* reaction SiF₂(NCO)(g) → SiF₂(g) + NCO(g): PBE0-D3(BJ)//ωB97X-D3(BJ) (remark: not checked against measurements) bond dissociation energy at 0 K 3.13 eV
* a-InGaZnO (In:Ga:Zn = 3:2:1), O atom (bonded to 2 In, 1 Ga and 1 Zn; to 2 Ga and 1 Zn without the defect; 3.14 Å from the defect) at an O vacancy (charge +2; the missing O was bonded to 2 In and 2 Ga; nearest metals In at 2.2 Å, Ga at 2.2 Å, Ga at 2.3 Å, In at 2.4 Å and In at 3.0 Å): r2SCAN meta-GGA (remark: not checked against measurements; a learned potential made the glass; includes a lasting rearrangement of the glass; without the cell's charged background, about 0.2 eV higher per unit of positive charge; with the core hole its sign may differ) initial-state O 1s binding-energy shift (relative to its element's mean in the defect-free film) 0.22 eV, initial-state O 1s binding-energy shift (relative to the same atom without the defect) 0.60 eV
* the gas-phase reaction Al(C2H5)2(EtCp) → Al(cyclo[C(CH2CH2)CHCHCHCH])(C2H5) + C2H6: ωB97M(2)//PBE0-D3(BJ) (remark: the same calculation in ωB97M-V missed its lab check on main-group barriers) activation enthalpy at 298 K (one step) 210.6 kJ/mol
* amorphous In₂O₃ (a-In₂O₃), In atom (bonded to 5 O; 2.23 Å from the defect) at an O vacancy (charge +2; the missing O was bonded to 4 In; nearest metals In at 2.2 Å, In at 2.4 Å, In at 2.4 Å, In at 2.7 Å and In at 4.0 Å): r2SCAN meta-GGA (remark: such values missed their lab check, which had only other elements; a learned potential made the glass) quadrupole coupling C_Q of ¹¹⁵In 122 MHz, field-gradient asymmetry η 0.52
* Si(110) with a full top-site H termination (one H per top Si atom) after adsorbing 2.4 HF per nm², cell area 1.25 nm²: r²SCAN+rVV10 (remark: a rebuilt layer, which a real surface needn't reach; from a provisional projection) mean ICOHP of the intact back bonds to Si before the modification (lifted surface Si bonded to 3 F of the added atoms) -5.58 eV, mean ICOHP of the intact back bonds to Si after the modification (lifted surface Si bonded to 3 F of the added atoms) -6.09 eV
* amorphous InGaZnO4 of low density (5.53 g/cm³), O atom (bonded to 1 In and 2 Ga at 1.83 to 2.15 Å), defect-free, quenched sample 2: r²SCAN with semicore states (remark: such values missed their lab check; a learned potential made the glass) quadrupole coupling C_Q of ¹⁷O 4.14 MHz
* diffusion of subsurface N toward the Ru(0001) surface, N adlayer at 5.2 at./nm² (3 at./cell), only the most weakly held atom starting below the surface, from its energetically preferred site within a depth of 2.15 Å to its preferred surface site: RPBE + harmonic transition-state theory on rescaled rev-vdW-DF2 geometries and vibrations (remark: not checked against measurements) log10 of the rate constant in s⁻¹ (200 °C) 3.6, log10 of the rate constant in s⁻¹ (300 °C) 5.3, log10 of the rate constant in s⁻¹ (400 °C) 6.5
* W atom dissolved interstitially in amorphous Ru₈₀P₂₀, largest interstitial voids as initial sites, relaxed, arithmetic mean over sites: r2SCAN meta-GGA (remark: not checked against measurements; a learned potential made the glass; some hops don't start from their lowest state) solution energy at the easiest hop's saddle (against bulk W) 2.06 eV
* Nb2N [P-31m], Mo migration by the interstitial mechanism: r2SCAN meta-GGA (remark: not checked against measurements; a lower, disordered structure isn't counted) migration barrier (within the (001) plane) 1.33 eV, migration barrier (in all three dimensions) 1.45 eV, solution energy at the highest saddle (against bulk Mo) 7.98 eV
* diffusion of the Si self-interstitial along the coincidence interface of tetragonal WSi2(110) with N-terminated TiN(111), matched at 4:9 surface cells, rotated by 0.2°, TiN strained by 1.2% and 0.4%: r2SCAN meta-GGA (remark: this method missed its lab check; an idealized interface) segregation energy from the same defect in bulk WSi2 (negative if bound) -6.53 eV
* slab model of the tetragonal HfO₂ (001) surface (P42/nmc, free-standing, 6 cation layers), hkl for a 3.6 × 3.6 × 5.2 Å cell, ε_biax = -1.5%, bare: HSE06 on r²SCAN+rVV10 geometries (remark: not checked against measurements) surface energy (mean of both faces, relative to the equally strained crystal) 1.29 J/m², energy relative to the bulk monoclinic (P21/c) phase without strain 517.1 meV per cation, energy of the equally strained crystal that it was cut from relative to the bulk monoclinic (P21/c) phase without strain 184.8 meV per cation, magnitude of the difference between its faces' vacuum levels 0.00 eV
* lone tungsten adatom on W(110): r²SCAN+rVV10 distance to the nearest W atom (at its lowest site) 2.45 Å, height above the clean surface's outermost atom (at its lowest site) 1.83 Å, Bader charge (at its lowest site) -0.21 e, magnitude of its Hirshfeld spin moment (at its lowest site) 0.00 μB
* regular C-C bond with added 2 H near the interface of SiO2 on the polar faces of 4H-SiC (model 4), 1.1 Å into the 4H-SiC from its (0001) silicon-face interface with SiO₂ (interface 1): HSE06 hybrid DFT (remark: one site in one model; the passivant doesn't stay bonded at the defect; the defect moves or rebonds away from this site) net spin moment (charge state +3) 1 μB, largest Hirshfeld spin of one atom, on C (charge state +3) 0.56 μB
* 2H-WSe₂, Be_W center: r²SCAN+rVV10 with HSE06 band edges (remark: a lower state may be missing; unreliable, as a larger cell changes the relaxation energy greatly) mean phonon energy (hole capture at charge -2) 10 meV
* HCl/GaN(101̄0) (1.0 molecules nm⁻² adsorbed on the clean surface), reaction HCl(g) → HCl(surface, split or whole), cell area 0.99 nm²: rev-vdW-DF2//r²SCAN+rVV10 (remark: not checked against measurements) mean reaction energy (from zero up to this coverage) -2.87 eV
* m-Hf₀.₅Zr₀.₅O₂ (111) slab in vacuum (P21/c, 4 cation layers), clean surfaces, Hf and Zr occupying alternate lattice planes: r²SCAN+rVV10 (remark: not checked against measurements) mean cation Bader charge in cation layer 1 (counted from the surface, mean of both faces) 2.63 e, mean cation Bader charge in cation layer 2 (counted from the surface, mean of both faces) 2.66 e